First-principles data

1. BaPdP(100) (I4₁md), slab thickness = 10.9 Å: WC (remark: doubtful: it includes the strain energy of another functional's geometry) surface formation energy 0.99 J m⁻²